Computed values

Calculations on a Zn atom (bonded to 4 O at 1.94 to 2.04 Å) in a-InGaZnO4 obtained at a quenching rate of 270 K ps⁻¹ (defect-free, melt-quenched sample 5) with r²SCAN with semicore states (remark: such values missed their lab check; a learned potential made the glass) yield a ⁶⁷Zn quadrupolar coupling constant C_Q of 27.1 MHz.